DFT results

Crystal & Case & Method & Remark & Isotropic hyperfine interaction constant of the ¹⁷O nucleus [MHz] & Principal ¹⁷O hyperfine coupling constant of smallest magnitude [MHz] & Intermediate-magnitude principal component of the oxygen-17 hyperfine interaction [MHz] & ¹⁷O hyperfine tensor eigenvalue of greatest magnitude [MHz] \\
\hline
reduced-density amorphous InGaZnO4 (ρ = 4.75 g cm⁻³) & O atom (neighbours Ga at 1.84 Å (which has 3 O), Zn at 1.92 Å (4 O), In at 2.08 Å (5 O); 2.85 Å from the defect) at an O vacancy (charge +1; the missing O was bonded to 2 In and 1 Ga; nearest metals In at 1.8 Å, Ga at 2.0 Å, Zn at 3.0 Å, In at 3.1 Å and Ga at 3.4 Å) & LAK on r2SCAN geometries & not checked against measurements; a learned potential made the glass; this form is never the stable one in HSE06 & -36.0 & -23.9 & -24.3 & -59.8 \\